{"formula": "ferroelectric orthorhombic HfO2", "case": "Mg_Hf-Al_Hf pair", "xc": "HSE06", "binding energy (positive if they attract) (Al_Hf(-1) + Mg_Hf(-2) → Al_Hf–Mg_Hf(-3)) [eV]": -0.11}